Simulation summary

low-density a-InGaZnO4 (ρ = 5.53 g/cm³), Zn atom (bonded to 5 O; to 4 O without the defect; 2.61 Å from the defect) at interstitial H (charge +1; as a hydroxyl; nearest metals Zn at 2.6 Å, In at 2.7 Å, In at 2.8 Å, Ga at 3.2 Å and Ga at 3.2 Å); r²SCAN (remark: such values missed their lab check; a learned potential made the glass; includes a lasting rearrangement of the glass); QCC C_Q for Zn-67: -21.6 MHz; quadrupolar asymmetry parameter ηQ: 0.23